When Mo1 Ni1 Si2 [Pmn2$_{1}$, no. 31] (same cell size and shape as TiNiSi$_{2}$) is calculated with DFT (PBE), the DOS within ~0.2 eV of E$_{F}$ is 0.445 states/eV per atom.
We ran TPSS on WP [P-6m2] and found that its DOS within ~0.2 eV of E$_{F}$ is 0.385 states/eV per atom and its mean Fermi velocity ⟨v$_{F}$⟩ is 6.811 10⁵ m/s.